Computed values

| crystal | symmetry | system | method | remark | mean electron mass [electron masses] | measured |
|---|---|---|---|---|---|---|
| α-bismuth ferrite | - | (0001) biaxial strain, ε_∥ = +2.25%, ε_⊥ = 0 | TPSS | doubtful | 5.78 | - |
| In3Ga3S2Se4 | Cm, no. 8 | uniaxial [100] strain of -2% | DFT (LDA) | - | 0.08 | - |
| 8H-zinc sulfide | - | - | DFT-PBEsol | - | 0.17 | ZnS (phase not stated): electron mass 0.28 m_e (at Γ) |
| MoSeTe | - | freestanding sheet, +1.5% in-plane uniaxial strain perpendicular to the shortest lattice vector | DFT-PBEsol | - | 0.58 | - |
| K2BiNbO6 | Fm-3m, no. 225 | - | DFT-PBEsol | - | 0.25 | - |
| ordered AlAs0.5Sb0.5 | R3m, no. 160 | - | DFT (LDA) | - | 0.11 | - |
| zincblende gallium nitride | F-43m, no. 216 | +1% isotropic strain within the (110) plane | DFT (LDA) | - | 0.16 | unstrained GaN (zincblende, F-43m): electron mass 0.15 m_e (band edge) |
| Ta3VO10 | Pm | - | AM05 | doubtful | 2.92 | - |
| Sn3Si5 | P-43m | - | DFT-PBE | - | 0.17 | - |
| zirconium silicate | Cmmm, no. 65 | cell parameters taken from ZrGeO4 | DFT-PBE | - | 0.45 | - |
| PbCdTe2 | I4/mcm, no. 140 | - | GLLB-SC | - | 0.24 | - |
| Sr2ZrSnO6 | I4/m | - | mBJ | - | 0.53 | - |
| LaBiAl2O6 | Imm2, no. 44 | - | DFT (LDA) | - | 0.34 | - |
| ordered Ge0.5Si0.5O2 | I-4m2, no. 119 | - | mBJ | - | 0.44 | - |
| ordered In0.8Al0.2P | R3m, no. 160 | +2% uniaxial deformation along [0001], cell otherwise fixed | vdW-DF-cx | - | 0.08 | - |
| BiSbTa2O4S4 | - | freestanding sheet | DFT-PBEsol | - | 0.51 | - |
| ordered Sn0.5Si0.5O2 | Pc, no. 7 | +1% isotropic strain within the (001) plane | DFT (LDA) | - | 0.58 | - |
| HfTiO4 | I-4m2 | +1.5% shear strain between [110] and [001] | rSCAN | doubtful: the cells may differ in a second way, such as a distortion that only some of them made, so their differences needn't come from the stated change | 1.05 | - |
| Ge2SbBiTe5 | P3m1, no. 156 | - | DFT (LDA) | - | 0.12 | - |
| Cs4TlF5 | C2/m, no. 12 | - | DFT-PBEsol | doubtful | 1.03 | - |
| TaNbV2O10 | Pm, no. 6 | - | DFT-PBEsol | - | 1.29 | - |
| Sc2AlIn3N6 | C2/m, no. 12 | +1.12% shear deformation between [100] and [010] | DFT (LDA) | doubtful | 0.57 | - |
| Y2CdP2Br2 | R3m, no. 160 | - | DFT-r2SCAN | - | 0.26 | - |
| HgCd3S3Se | P3m1, no. 156 | - | optB88-vdW | doubtful: the gap is so narrow that the bands may be inverted | 0.04 | - |
| GeSi2O6 | C2, no. 5 | +2.4% uniaxial deformation along [001], cell otherwise fixed | GLLB-SC | - | 0.59 | - |
| SnGe3Si2N8 | Pm, no. 6 | +1.5% shear deformation between [001] and [010] | DFT-PBE | - | 0.30 | - |
| SiO2 | P6222 | - | DFT-PBE | - | 0.52 | SiO2 (amorphous): electron mass 0.5 m_e (film, tunnelling effective mass, thermally grown thin oxide, Fowler-Nordheim tunnelling) |
| BiGaS2Te | Imm2, no. 44 | - | DFT-PBEsol | - | 0.72 | - |
| ZrTi3O8 | P-4m2 | -1.2% biaxial strain in the (110) plane | DFT-r2SCAN | - | 0.71 | - |
| cesium magnesium fluoride | Pm-3m, no. 221 | - | PBE+D3(BJ) | - | 0.44 | - |
| LiC | Immm, no. 71 | -2.25% isotropic strain within the (100) plane | DFT-PBE | - | 0.60 | - |
| GaScAl2O6 | R3, no. 146 | - | GLLB-SC | - | 0.48 | - |